Simulation summary

1. Ca₂MnPaO₆ [P2₁/c, #14]: r2SCAN+U Mn–O nearest-neighbor distance 1.92 Å, Pa–O nearest-neighbor distance 2.08 Å, Ca–O nearest-neighbor distance 2.33 Å
2. Fr₂NaAlH₆ [Fm3̄m, #225]: r2SCAN Al–H nearest-neighbor distance 1.80 Å, Na–H nearest-neighbor distance 2.58 Å, Fr–H nearest-neighbor distance 3.12 Å